DFT results

Within r2SCAN, a (111)-oriented Al2ZnO4 spinel surface (terminated by half a layer of Al over Zn) is found to have an offset of occupied surface levels above the VB edge of 0.87 eV, an onset of empty surface states below the bulk CB edge of 3.31 eV and a directionally averaged tensile surface stress of -3.1 N/m.